Computed values

DFT (r2SCAN) predicts that a P dopant on an O site (P_O) in Ba2SrSeO6 [Fm-3m, cubic] (1 in 24) has an average nearest-neighbor distance at the doped site of 2.164 angstrom and a relative change in volume per atom of 4.525 %. DFT (LDA) predicts that AgZnGa [P3m1] has a V/N of 15.3 A^3/atom. DFT (r2SCAN) predicts that Ba5SnGe2 [Fmmm, orthorhombic] has a lattice constant a of 12.35 angstrom, a lattice parameter b of 12.35 angstrom and a lattice parameter c of 16.86 angstrom. DFT-PBEsol predicts that Mo2GeSi3 [P4mm] has a bulk modulus B of 208 GPa. DFT (r2SCAN) gives the (010) CaMg2Cu2 surface [Cmc2_1, orthorhombic] (9.0 Å film) a surface formation energy of 0.64 J/m^2. DFT-PBEsol predicts that Sr6As3P [Cm, monoclinic] has a ρ_calc of 4.165 g/cc, a mean NN distance of 3.103 angstrom, a lattice constant a of 16.13 angstrom, a lattice parameter b of 5.181 angstrom, a lattice parameter c of 8.972 angstrom and a lattice angle β of the conventional cell of 123.8 °. DFT (r2SCAN) predicts that the (010) surface of ScBi3O6 [P21/c] (9.2 Å film) has an ionisation energy of 5.55 eV. PET-OMat-S (machine-learned potential) gives the (110) BaCa2Mg surface [P4mm, tetragonal] (11.6 Å film) a surface formation energy of 0.34 J/m^2. hybrid DFT (HSE06) gives the (11-20) YAlCO surface [P6_3mc, hexagonal] (3.4 Å film) an ionisation energy of 3.93 eV. DFT-PBEsol predicts that a neutral Ge vacancy defect (v_Ge) (next to 2 Ge and 2 Sn) in SnGe3 [I-42d, tetragonal] (32-atom cell, Ge-rich) has an E_form of 1.80 eV. EAM (force field) gives CoPtCu4 [P-3m1] a modulus of rigidity (Hill average) of 46.01 GPa, a VRH-averaged elastic modulus E of 124.1 GPa, a C11 of 221.8 GPa, a C12 of 110.2 GPa, a C13 of 82.91 GPa and a C33 of 235.8 GPa. DFT-PBEsol gives an Ag dopant on a Fe site (Ag_Fe) (next to 8 Fe) in Fe9PtNi2 [P4/mmm, tetragonal] (1 in 18) a substitutional energy of 1.23 eV. hybrid DFT (HSE06) predicts that the (100) MnFeSi2 surface [P2_1, monoclinic] (8.9 Å film) has a theoretical electronic band gap of 0.00 eV. DFT (r2SCAN) predicts that a Bi dopant on a Sn site (Bi_Sn) in Rh4Zn2SnSi [P4/mmm, tetragonal] (1 in 4) has a lattice constant a of 4.128 angstrom, a lattice parameter c of 6.595 angstrom, an average distance from the impurity site to the 14 nearest atoms of 2.910 angstrom and a relative change in volume per atom of 1.126 %. MACE-MPA-0+D3(BJ) (machine-learned potential) predicts that TlCdSbBr6 [P312] has a C44 of 6.20 GPa, a Poisson's ratio (Voigt–Reuss–Hill average) of 0.402, a polycrystalline P-wave velocity of 2.546 km s⁻¹, a S-wave velocity of the polycrystalline material of 1.032 km s⁻¹ and a θD from the mean sound velocity of 104.5 K. PET-MAD-S 1.6 (machine-learned potential) predicts that a Ge dopant on a Si site (Ge_Si) (5-fold site) in Mg5Si3 [Fmmm, orthorhombic] (1 in 12) has a substitutional energy of -0.25 eV. MACE-MPA-0 (machine-learned potential) gives a neutral Pt antisite on the Co site (Pt_Co) (site 1 of 2) in Co4PtNi3 [Pmma, orthorhombic] (32-atom cell, from the pure elements) an E_form of 0.07 eV. HSE12s predicts that SrMgAgAl2 [Imm2, orthorhombic] has a theoretical electronic band gap of 0.00 eV. DFT (r2SCAN) gives V13Cr3 [Amm2, orthorhombic] a density of electronic states g(E) within roughly 0.4 eV on either side of the Fermi level of 1.346 states/eV per atom. r2SCAN+D4 predicts that a neutral S antisite on the B site (S_B) in CuBSSe [I2_12_12_1, orthorhombic] (32-atom cell, from the pure elements) has an E_form of 3.37 eV. DFT (r2SCAN) predicts that ZrTiTa3Si4 [P2_1, monoclinic] has a ρ_calc of 9.123 g/cc, a mean NN distance of 2.539 angstrom, a lattice constant a of 6.628 angstrom, a lattice parameter b of 6.800 angstrom, a lattice parameter c of 6.793 angstrom and a lattice angle β of the conventional cell of 109.2 °. r2SCAN+D3(BJ) predicts that HfZrSnS6 [R3, rhombohedral] has a theoretical electronic band gap of 0.79 eV. DFT (r2SCAN) predicts that a Ti dopant on a Sc site (Ti_Sc) (site 2 of 3) in Sc3In2AlN6 [Pmm2, orthorhombic] (1 in 12) has a lattice constant a of 3.152 angstrom, a lattice parameter b of 4.500 angstrom, a lattice parameter c of 9.512 angstrom, an average distance from the impurity site to the 6 nearest atoms of 2.155 angstrom and a relative change in volume per atom of -0.753 %. DFT-PBEsol predicts that Ta3W2C5 [Immm, orthorhombic] has a density of electronic states g(E) within roughly 0.2 eV on either side of the Fermi level of 0.365 states/eV per atom, a modulus of rigidity (Hill average) of 207.2 GPa, a VRH-averaged elastic modulus E of 522.2 GPa, a Poisson's ratio (Voigt–Reuss–Hill average) of 0.260, a polycrystalline P-wave velocity of 6.498 km s⁻¹ and a S-wave velocity of the polycrystalline material of 3.700 km s⁻¹.